Simulation summary

wolframite-type indium vanadate (P2/c, monoclinic), vanadium vacancy / r²SCAN with HSE06 band edges (remark: further charges may be stable) / transition level above valence band (0/-1): 1.49 eV / transition level below conduction band (0/-1): 1.55 eV / transition level above valence band (-1/-5): 2.31 eV / transition level below conduction band (-1/-5): 0.73 eV
Mg3BN3 (P4/mmm), (110) surface, ending in Mg3BN3 over Mg3BN3 / r2SCAN / tensile surface stress averaged over directions: 2.8 N/m
C4H4O2N2 (P-1), neutral O vacancy, site 2i at 0.3 0.56 0.82, O-rich / r²SCAN+rVV10 / defect formation energy: 2.58 eV
GaAlTe<sub>3</sub> (Cc, monoclinic), (010) surface plane, top layer AlTe<sub>2</sub>, then Te, from the bulk band edges / HSE06 / electron affinity: 3.90 eV
Hf<sub>2</sub>ZrPt<sub>4</sub>Sb<sub>4</sub> (I-42m, tetragonal), H interstitial, at the defect's most favorable μ limit / r²SCAN with HSE06 band edges / formation energy with Fermi level at valence band top (charge +1): 0.70 eV / formation energy with Fermi level at valence band top (charge 0): 2.13 eV / formation energy with Fermi level at valence band top (charge -1): 2.67 eV
Ni<sub>2</sub>Te (P-3m1, trigonal) / r²SCAN+rVV10 / states at Fermi level with spin-orbit coupling: 0.61 per eV per atom
LaSiP<sub>3</sub> (P2<sub>1</sub>/c, monoclinic), Se on the P site, at (0.32, 0.71, 0.74) on a 4e lattice site / r²SCAN with HSE06 band edges (remark: further charges may be stable) / transition level above valence band (+1/0): 1.25 eV / transition level below conduction band (+1/0): 0.02 eV
BaSn<sub>2</sub>Sb<sub>2</sub> (R-3m, rhombohedral), (10-11) surface plane, top layer half a layer of Ba, then Sn / r²SCAN+rVV10 / tensile surface stress averaged over directions: 0.4 N/m